DFT results

With DFT-LDA, we obtain for the perovskite polymorph of GdScO₃ ((001) film at +3% biaxial strain, space group Cc, pseudocubic axes a ≤ b) (remark: not checked against measurements) a mean Sc polar displacement ⟨u_a⟩ of 0.144 Å, an average polar displacement of Sc along b of 0.144 Å, an average polar shift of Sc in the c direction of 0.119 Å and an ionic polarization calculated from formal charges of 64.3 μC cm⁻².